Calculated properties

- InAu2CuTe4 [I-42m, #121]: r²SCAN+rVV10 bulk modulus B 59 GPa
- Ru5GaAl4 [P4/mmm]: r2SCAN bulk modulus B 223 GPa
- AlInLa4 [C2/m, #12]: r2SCAN bulk modulus B 37 GPa
- Ga2Ir4CrMg [P4/mmm, #123]: r2SCAN bulk modulus B 230 GPa
- C7H11KO9S [P-1, #2]: r²SCAN+rVV10 bulk modulus B 20 GPa
- CaRh4Ga2Si [R-3m]: r2SCAN bulk modulus B 85 GPa
- Ir6MoTi [P-6m2, #187]: r2SCAN bulk modulus B 342 GPa
- Zn4La3Si2 [C2/m, #12]: r2SCAN bulk modulus B 71 GPa